Fe₄MoTi [F-43m, No. 216] / r2SCAN / free-carrier plasma frequency 3.37 eV / rms electron group velocity at EF 2.36 ×10⁵ m/s / ρ0λ product 11.6 ×10⁻¹⁶ Ω m² / transport spin polarisation -9 %
AgZrB [Cmcm, No. 63] / r2SCAN / free-carrier plasma frequency 3.78 eV / rms electron group velocity at EF 5.21 ×10⁵ m/s / ρ0λ product 18.9 ×10⁻¹⁶ Ω m² / ħω_p,min 2.12 eV / maximum Drude plasma frequency 4.66 eV / resistivity–mean free path product along the best axis 12.3 ×10⁻¹⁶ Ω m²
Ir₃Rh [Pm-3m, No. 221] / r2SCAN / free-carrier plasma frequency 9.87 eV / rms electron group velocity at EF 7.40 ×10⁵ m/s / ρ0λ product 3.95 ×10⁻¹⁶ Ω m²
LaAuGa2Al [Imm2] / r2SCAN / free-carrier plasma frequency 4.12 eV / rms electron group velocity at EF 7.50 ×10⁵ m/s / ρ0λ product 22.8 ×10⁻¹⁶ Ω m² / ħω_p,min 3.75 eV / maximum Drude plasma frequency 4.43 eV / resistivity–mean free path product along the best axis 20.1 ×10⁻¹⁶ Ω m²
PtCo₂Si₄ [R-3m, No. 166] / r2SCAN / free-carrier plasma frequency 6.10 eV / rms electron group velocity at EF 6.80 ×10⁵ m/s / ρ0λ product 9.24 ×10⁻¹⁶ Ω m² / ħω_p,min 4.12 eV / maximum Drude plasma frequency 6.88 eV / resistivity–mean free path product along the best axis 7.38 ×10⁻¹⁶ Ω m²
GaFeRu₂ [P4/mmm, No. 123] / r2SCAN / free-carrier plasma frequency 3.13 eV / rms electron group velocity at EF 2.48 ×10⁵ m/s / ρ0λ product 14.3 ×10⁻¹⁶ Ω m² / ħω_p,min 2.54 eV / maximum Drude plasma frequency 3.39 eV / resistivity–mean free path product along the best axis 12.3 ×10⁻¹⁶ Ω m²
AlGa₂Ag [R3m, No. 160] / r2SCAN / free-carrier plasma frequency 8.76 eV / rms electron group velocity at EF 12.0 ×10⁵ m/s / ρ0λ product 8.22 ×10⁻¹⁶ Ω m² / ħω_p,min 7.98 eV / maximum Drude plasma frequency 9.12 eV / resistivity–mean free path product along the best axis 7.91 ×10⁻¹⁶ Ω m²
Au₃Ba₆F [Cmc2₁, No. 36] / r2SCAN / free-carrier plasma frequency 1.43 eV / rms electron group velocity at EF 1.79 ×10⁵ m/s / ρ0λ product 46.3 ×10⁻¹⁶ Ω m² / ħω_p,min 1.32 eV / maximum Drude plasma frequency 1.60 eV / resistivity–mean free path product along the best axis 37.7 ×10⁻¹⁶ Ω m²
YZr2Cu4Si4 [Immm] / r2SCAN / free-carrier plasma frequency 3.08 eV / rms electron group velocity at EF 3.70 ×10⁵ m/s / ρ0λ product 21.5 ×10⁻¹⁶ Ω m² / ħω_p,min 2.45 eV / maximum Drude plasma frequency 3.54 eV / resistivity–mean free path product along the best axis 15.2 ×10⁻¹⁶ Ω m²
Pd₇Hf [I4/mmm, No. 139] / r2SCAN / free-carrier plasma frequency 4.36 eV / rms electron group velocity at EF 4.07 ×10⁵ m/s / ρ0λ product 12.8 ×10⁻¹⁶ Ω m² / ħω_p,min 3.44 eV / maximum Drude plasma frequency 4.75 eV / resistivity–mean free path product along the best axis 11.0 ×10⁻¹⁶ Ω m²
MgMn3C [P4mm] / r2SCAN / free-carrier plasma frequency 1.58 eV / rms electron group velocity at EF 1.81 ×10⁵ m/s / ρ0λ product 58.9 ×10⁻¹⁶ Ω m² / ħω_p,min 0.90 eV / maximum Drude plasma frequency 1.83 eV / resistivity–mean free path product along the best axis 46.0 ×10⁻¹⁶ Ω m²
Au₃RuLa₄ [Pm, No. 6] / r2SCAN / free-carrier plasma frequency 2.68 eV / rms electron group velocity at EF 3.14 ×10⁵ m/s / ρ0λ product 23.1 ×10⁻¹⁶ Ω m² / ħω_p,min 2.44 eV / maximum Drude plasma frequency 2.92 eV / resistivity–mean free path product along the best axis 19.7 ×10⁻¹⁶ Ω m²
SnNiHf₁₀Sb₄ [I422, No. 97] / r2SCAN / free-carrier plasma frequency 2.20 eV / rms electron group velocity at EF 2.43 ×10⁵ m/s / ρ0λ product 27.9 ×10⁻¹⁶ Ω m² / ħω_p,min 1.70 eV / maximum Drude plasma frequency 2.96 eV / resistivity–mean free path product along the best axis 17.5 ×10⁻¹⁶ Ω m²
Zr3Co2Si7 [P2/m] / r2SCAN / free-carrier plasma frequency 2.90 eV / rms electron group velocity at EF 3.77 ×10⁵ m/s / ρ0λ product 24.6 ×10⁻¹⁶ Ω m² / ħω_p,min 2.06 eV / maximum Drude plasma frequency 3.29 eV / resistivity–mean free path product along the best axis 19.6 ×10⁻¹⁶ Ω m²
IrNb₂Hf [F-43m, No. 216] / r2SCAN / free-carrier plasma frequency 4.97 eV / rms electron group velocity at EF 4.56 ×10⁵ m/s / ρ0λ product 10.6 ×10⁻¹⁶ Ω m²
AlMo₂V₅ [I4/mmm, No. 139] / r2SCAN / free-carrier plasma frequency 4.62 eV / rms electron group velocity at EF 4.14 ×10⁵ m/s / ρ0λ product 10.5 ×10⁻¹⁶ Ω m² / ħω_p,min 4.54 eV / maximum Drude plasma frequency 4.79 eV / resistivity–mean free path product along the best axis 10.5 ×10⁻¹⁶ Ω m²